{"compound": "rutile GeO2", "space_group": "P42/mnm", "system": "Si on Ge's site next to a vacancy of Ge, charge -3, spin 1/2, about C1 symmetry, nucleus: Ge with 6 O at 1.86 to 1.91 Å, 4.37 Å from the atom with the most spin", "method": "HSE06", "remark": "the isotropic part lacks core polarization", "⁷³Ge A-tensor principal component with the smallest absolute value [MHz]": 0.66, "intermediate-magnitude principal value of the ⁷³Ge hyperfine tensor [MHz]": 0.75, "principal ⁷³Ge HFCC of greatest magnitude [MHz]": 0.76}